Calculated properties

PET-OMat-S (machine-learned potential) gives NaSbSe2 (R-3m) a G_H of 20.11 GPa, an aggregate Young's modulus Y (VRH) of 50.85 GPa, an elastic stiffness c11 of 72.29 GPa, an elastic stiffness c12 of 21.60 GPa, an elastic stiffness c13 of 22.26 GPa and an elastic stiffness c33 of 50.58 GPa. SevenNet-0 (machine-learned potential) gives TiPtAu (I4mm) a G_H of 24.69 GPa, an aggregate Young's modulus Y (VRH) of 70.38 GPa, an elastic stiffness c11 of 178.0 GPa, an elastic stiffness c12 of 172.7 GPa, an elastic stiffness c13 of 123.6 GPa and an elastic stiffness c33 of 214.1 GPa. r²SCAN gives CdSc2SnO6 (R3) a G_H of 68.43 GPa, an aggregate Young's modulus Y (VRH) of 181.3 GPa, an elastic stiffness c11 of 290.3 GPa, an elastic stiffness c12 of 151.8 GPa and an elastic stiffness c13 of 112.9 GPa. AM05 predicts that zinc-blende SrO (F-43m) has a G_H of 15.32 GPa, an aggregate Young's modulus Y (VRH) of 42.52 GPa, a ΔE relative to the B1 phase of 151.9 meV atom⁻¹, a v_t (polycrystal) of 1.958 km s⁻¹ and a Debye temperature Θ_D from the average sound velocity of 236.8 K. In the lab, SrO (cubic, Fm-3m) shows a Young's modulus of 143 GPa (polycrystal, 293 K, isotropic average from single-crystal data). In the lab, SrO (phase not stated) shows a transverse speed of sound of 3.548 km/s (160 K, Hill average of single-crystal elastic constants). In the lab, SrO (rock salt, Fm-3m) shows a shear modulus of 58.72 GPa (single crystal, 300 K, Hill average from single-crystal constants, ultrasonic pulse) and a Debye temperature of 446 K (calorimetric, from very high temperature heat capacity). MACE-MPA-0 (machine-learned potential) predicts that NbWPt6 (P4/mmm) has a G_H of 84.13 GPa, an aggregate Young's modulus Y (VRH) of 227.5 GPa, an elastic stiffness c11 of 354.4 GPa, an elastic stiffness c12 of 203.5 GPa, an elastic stiffness c13 of 211.6 GPa and an elastic stiffness c33 of 347.2 GPa. PET-OMat-S (machine-learned potential) gives PbTa5Ge6 (Cmmm) a G_H of 20.13 GPa, an aggregate Young's modulus Y (VRH) of 57.19 GPa, a VRH Poisson's ratio of 0.421, a longitudinal wave speed c_L in a polycrystal of 3.635 km s⁻¹, a v_t (polycrystal) of 1.345 km s⁻¹ and a Debye temperature Θ_D from the average sound velocity of 169.6 K. MACE-MPA-0 (machine-learned potential) predicts that Ti5Mo4Ni (P4/mmm) has a G_H of 18.55 GPa, an aggregate Young's modulus Y (VRH) of 53.14 GPa, an elastic stiffness c11 of 188.2 GPa, an elastic stiffness c12 of 106.1 GPa, an elastic stiffness c13 of 98.19 GPa and an elastic stiffness c33 of 189.2 GPa. GGA-PBEsol predicts that CaPbGe2O6 (Fm-3m) has a G_H of 119.4 GPa, an aggregate Young's modulus Y (VRH) of 295.0 GPa, an elastic stiffness c11 of 310.8 GPa, an elastic stiffness c12 of 123.8 GPa, an elastic stiffness c44 of 140.6 GPa and a VRH Poisson's ratio of 0.236.